| Crystal | Space group | expt. | Functional | Remark | B/G ratio | Longitudinal sound velocity [km/s] | Transverse elastic wave velocity vt [km/s] | Debye velocity [km/s] | TD [K] | Minimum lattice thermal conductivity [W m-1 K-1] |
|---|---|---|---|---|---|---|---|---|---|---|
| Au2AgPd | P4/mmm | - | r2SCAN | metallic, and in good metals electrons carry most of the heat | 4.50 | 3.56 | 1.47 | 1.67 | 194 | 0.55 |
| Y2B5 | P21/c | - | r2SCAN | metallic, and in good metals electrons carry most of the heat | 1.27 | 7.80 | 4.83 | 5.33 | 684 | 1.8 |
| Y3FeAl3Ge2 | P-62m | - | r2SCAN | metallic, and in good metals electrons carry most of the heat | 1.26 | 5.98 | 3.72 | 4.10 | 453 | 1.0 |
| ScLa2CaSe4 | P2/m | - | r2SCAN+rVV10 | metallic, and in good metals electrons carry most of the heat | 1.88 | 4.70 | 2.62 | 2.92 | 296 | 0.64 |
| 6H-CdI2 | P3m1 | CdI2 (CdI2 type, P-3m1): longitudinal speed of sound 2.312 km/s (298 K, Hill average of single-crystal elastic constants, Brillouin scattering), transverse speed of sound 1.224 km/s (298 K, Hill average of single-crystal elastic constants, Brillouin scattering), Debye temperature 123.7 K (298 K, from elastic constants, Hill average of single-crystal elastic constants, Brillouin scattering) | r2SCAN+rVV10 | - | 1.99 | 2.35 | 1.29 | 1.44 | 130 | 0.25 |
| AlPd3Ti | Cmcm | - | r2SCAN | metallic, and in good metals electrons carry most of the heat | 4.52 | 5.06 | 2.09 | 2.37 | 287 | 0.85 |
| SnCdAg2Se2S2 | Fmm2 | - | r2SCAN+rVV10 | - | 4.64 | 3.68 | 1.51 | 1.70 | 172 | 0.43 |
| BaMg9In3 | C2/m | - | r2SCAN | metallic, and in good metals electrons carry most of the heat | 1.49 | 4.55 | 2.71 | 3.00 | 305 | 0.65 |
| MnHf6Sb2 | P-62m | - | r2SCAN | metallic, and in good metals electrons carry most of the heat | 1.85 | 4.13 | 2.31 | 2.58 | 278 | 0.64 |
| Ta2LaBa3O9 | P-3m1 | - | r2SCAN | metallic, and in good metals electrons carry most of the heat | 2.23 | 5.37 | 2.85 | 3.18 | 380 | 0.99 |
| InSbS4 | Imma | - | r2SCAN | - | 1.63 | 4.22 | 2.45 | 2.72 | 280 | 0.61 |
| La2Y3Mg | P-1 | - | r2SCAN | metallic, and in good metals electrons carry most of the heat | 2.07 | 3.38 | 1.83 | 2.04 | 190 | 0.38 |
| Ag3Ca | R-3m | - | r2SCAN | metallic, and in good metals electrons carry most of the heat | 2.96 | 3.75 | 1.81 | 2.03 | 219 | 0.53 |
| Pt6IrFe | I4/mmm | - | r2SCAN | metallic, and in good metals electrons carry most of the heat | 2.53 | 4.55 | 2.31 | 2.59 | 314 | 0.85 |
| Er2O2S | P-3m1 | - | r2SCAN | - | 1.79 | 5.33 | 3.01 | 3.35 | 398 | 1.0 |
| In3MnO6 | R-3 | - | r2SCAN+U | - | 2.56 | 6.18 | 3.13 | 3.51 | 451 | 1.3 |